Computed values

gas-phase dissociation Mo(iPr)Cl5⁻ → Mo(iPr)Cl4⁻ + Cl | ωB97M-V//ωB97X-D3(BJ) (remark: not checked against measurements; far from the other functionals) | dissociation energy (T = 0 K) 1.84 eV
the gas-phase dissociation MoOCl(OH)⁺ → MoO(OH)⁺ + Cl | ωB97M-V//ωB97X-D3(BJ) (remark: not checked against measurements) | dissociation energy (T = 0 K) 3.48 eV
GaH₂Br⁺ → Br⁺ + GaH₂ in the gas phase | ωB97M-V//ωB97X-D3(BJ) (remark: not checked against measurements) | dissociation energy (T = 0 K) 5.52 eV
gas-phase reaction Ti(GeH₃)Cl₃⁻ → Ti(GeH₃)Cl₂⁻ + Cl | ωB97M-V//ωB97X-D3(BJ) (remark: not checked against measurements) | dissociation energy (T = 0 K) 4.58 eV
the gas-phase dissociation Al(O)H⁻ → AlH + O⁻ | ωB97M-V//ωB97X-D3(BJ) (remark: not checked against measurements) | dissociation energy (T = 0 K) 4.54 eV
the gas-phase dissociation SiBr3⁺ → SiBr2⁺ + Br | ωB97M-V//ωB97X-D3(BJ) (remark: not checked against measurements) | dissociation energy (T = 0 K) 3.73 eV
the gas-phase dissociation Mo(CO)2(CNMe)⁻ → Mo(CO)2⁻ + CNMe, CNMe: methyl isocyanide | ωB97M-V//ωB97X-D3(BJ) (remark: not checked against measurements) | dissociation energy (T = 0 K) 1.99 eV
gas-phase dissociation Ru(C6H6)(chd)⁺ → Ru(chd) + C6H6⁺, chd: 1,3-cyclohexadiene | ωB97M-V//ωB97X-D3(BJ) (remark: not checked against measurements) | dissociation energy (T = 0 K) 5.95 eV
gas-phase dissociation HfEt(NMe2)3⁺ (rearranged) → HfEt(NMe2)2⁺ (rearranged) + NMe2 | ωB97M-V//ωB97X-D3(BJ) (remark: not checked against measurements) | dissociation energy (T = 0 K) 2.39 eV
dissociation of Co(CO)₂(NO)(N₂)⁺ into Co(CO)(NO)(N₂)⁺ and CO in the gas phase | ωB97M-V//ωB97X-D3(BJ) (remark: not checked against measurements; far from the other functionals; spin-contaminated) | dissociation energy (T = 0 K) 0.91 eV
the gas-phase dissociation C2F5⁺ → CF3 + CF2⁺, parent molecule: pentafluoroethyl radical | ωB97M-V//ωB97X-D3(BJ) (remark: not checked against measurements) | dissociation energy (T = 0 K) 4.63 eV
gas-phase dissociation Zr(CF3)Cl3⁺ (rearranged) → ZrCl3 + CF3⁺ | ωB97M-V//ωB97X-D3(BJ) (remark: not checked against measurements) | dissociation energy (T = 0 K) 2.08 eV
the gas-phase dissociation ScH(NHMe)2⁻ → Sc(NHMe)2⁻ + H | ωB97M-V//ωB97X-D3(BJ) (remark: not checked against measurements) | dissociation energy (T = 0 K) 2.75 eV
AsHI⁺ → H⁺ + AsI in the gas phase | ωB97M-V//ωB97X-D3(BJ) (remark: not checked against measurements) | dissociation energy (T = 0 K) 7.70 eV
dissociation of Ir(CO)(NO)⁺ into Ir(CO)⁺ and NO in the gas phase | ωB97M-V//ωB97X-D3(BJ) (remark: not checked against measurements; unsure, as CCSD(T) disagrees; the double hybrid and the other functionals disagree) | dissociation energy (T = 0 K) 2.07 eV
the gas-phase dissociation Cu(NHMe)⁺ → Cu + NHMe⁺ (rearranged) | ωB97M-V//ωB97X-D3(BJ) (remark: not checked against measurements) | dissociation energy (T = 0 K) 0.97 eV
gas-phase dissociation HfMeCl⁺ → HfMe⁺ + Cl | ωB97M-V//ωB97X-D3(BJ) (remark: not checked against measurements; spin-contaminated) | dissociation energy (T = 0 K) 4.56 eV
SiFBrI⁺ → F⁺ + SiBrI in the gas phase | ωB97M-V//ωB97X-D3(BJ) (remark: not checked against measurements) | dissociation energy (T = 0 K) 14.32 eV
gas-phase dissociation SiH2(NsBu2)⁺ → SiH(NsBu2)⁺ + H | ωB97M-V//ωB97X-D3(BJ) (remark: not checked against measurements) | dissociation energy (T = 0 K) 3.80 eV
gas-phase dissociation Nb(NtBu)⁻ → Nb⁻ + NtBu | ωB97M-V//ωB97X-D3(BJ) (remark: not checked against measurements; an atom's spin-orbit lowering may be too small) | dissociation energy (T = 0 K) 5.27 eV
Mn(OH)(CO)₃⁻(g) → Mn(OH)(CO)₂⁻(g) + CO(g) | ωB97M-V//ωB97X-D3(BJ) (remark: not checked against measurements; the double hybrid and the other functionals disagree; a ground state's spin is unsure; spin-contaminated) | dissociation energy (T = 0 K) 1.03 eV
the gas-phase dissociation SiI4⁻ → SiI3⁻ + I | ωB97M-V//ωB97X-D3(BJ) (remark: not checked against measurements) | dissociation energy (T = 0 K) 1.22 eV
the gas-phase dissociation Ir(EtCp)(cod)⁺ → Ir(EtCp)⁺ + cod, cod: 1,5-cyclooctadiene | ωB97M-V//ωB97X-D3(BJ) (remark: not checked against measurements) | dissociation energy (T = 0 K) 4.83 eV
MoBr(CO)₂⁺ → Br⁺ + Mo(CO)₂ in the gas phase | ωB97M-V//ωB97X-D3(BJ) (remark: not checked against measurements; a ground state's spin is unsure) | dissociation energy (T = 0 K) 7.76 eV